Calculated properties

formula	symmetry	method	result
InMgPdSc	F-43m	r2SCAN	unscreened plasma energy of the conduction electrons 5.44 eV; energy of the lowest plasmon mode 12.33 eV; plasmonic quality factor −ε_1/ε_2 at 633 nm 0.56; opaque-surface solar absorptance α_sol 40 %; VLT (10 nm film) 53 %; avg. Im ε_inter for λ from 800 to 2500 nm 29
AgBa2Ga7	P-4m2	r2SCAN	unscreened plasma energy of the conduction electrons 4.16 eV; smallest principal Drude plasma energy ħω_p 2.89 eV; energy of the lowest plasmon mode 11.74 eV; plasmonic quality factor −ε_1/ε_2 at 633 nm 0.02; opaque-surface solar absorptance α_sol 39 %; VLT (10 nm film) 20 %